Calculated properties

monoclinic Hf2Te3 in P2_1/m, no. 11 by SG4 (remark: doubtful: it includes the strain energy of another functional's geometry) → E_f -0.77 eV atom⁻¹
cubic HfU3N4 in Pm-3m, no. 221 by MACE-MPA-0 (machine-learned potential) → E_f -1.47 eV atom⁻¹
rhombohedral YI3 in R-3, no. 148 by DFT (LDA) (remark: doubtful: it includes the strain energy of another functional's geometry) → E_f -1.80 eV atom⁻¹ [measured: formation enthalpy -1.552 eV/atom (298 K)]
monoclinic La6SbBi5 in C2/m, no. 12 by vdW-DF2 (remark: doubtful: it includes the strain energy of another functional's geometry) → E_f -1.04 eV atom⁻¹
SnSeO5 in C2/c by MACE-MPA-0 (machine-learned potential) → E_f -1.11 eV atom⁻¹
Ba4Rh2AgAuN2 in I4/mmm by DFT-r2SCAN → E_f -0.62 eV atom⁻¹
triclinic Cd4Mg3ZnO8 in P1, no. 1 by MACE-MPA-0 (machine-learned potential) → E_f -1.79 eV atom⁻¹
Na2TaBiO6 in R3 by DFT-HSE06 → E_f -1.87 eV atom⁻¹
Cs2Rh2SeS3 in Cm by DFT-PBEsol → E_f -0.77 eV atom⁻¹
rhombohedral Hf6TiN7 in R-3m, no. 166 by PET-MAD-S 1.6 (machine-learned potential) → E_f -1.91 eV atom⁻¹
orthorhombic Ba3SrBi2S in Immm, no. 71 by PET-OMat-S (machine-learned potential) → E_f -1.19 eV atom⁻¹
Sn2Se3 in P-3m1, sheet, 1 layer by r²SCAN+D3(BJ) → E_f -0.37 eV atom⁻¹
monoclinic TiAu9 in C2/m, no. 12 by DFT-PBEsol → E_f -0.15 eV atom⁻¹
tetragonal SrScAs in P4/nmm, no. 129 by r²SCAN-L (remark: doubtful: it includes the strain energy of another functional's geometry) → E_f -0.97 eV atom⁻¹
tetragonal HfZrTi3N5 in I4mm, no. 107 by optB88-vdW → E_f -1.93 eV atom⁻¹
Ru8SiGe3 in Pm by BEEF-vdW → E_f -0.16 eV atom⁻¹
monoclinic CaBiO2Cl in P2_1/m, no. 11 by DFT-PBEsol → E_f -2.09 eV atom⁻¹
monoclinic CdPbSn2Be2Se6 in Pm, no. 6 by PET-OMat-S (machine-learned potential) → E_f -0.49 eV atom⁻¹
Ga4Al2PSb5 in R3 by PET-OMat-S (machine-learned potential) → E_f -0.16 eV atom⁻¹
Pb6S2Te3Se in Cm by MACE-MPA-0 (machine-learned potential) → E_f -0.47 eV atom⁻¹
cubic Nb4Co4SiGe3 in P-43m, no. 215 by DFT-HSE06 → E_f -0.48 eV atom⁻¹
monoclinic HfPt2S3Se3 in Cm, no. 8 by MACE-MPA-0+D3(BJ) (machine-learned potential) → E_f -0.72 eV atom⁻¹
tetragonal SrRu2GeP in I4mm, no. 107 by PET-MAD-S 1.6 (machine-learned potential) → E_f -0.81 eV atom⁻¹
ZrTi2Ir2RhIn3 in Amm2 by PET-MAD-S 1.6 (machine-learned potential) → E_f -0.62 eV atom⁻¹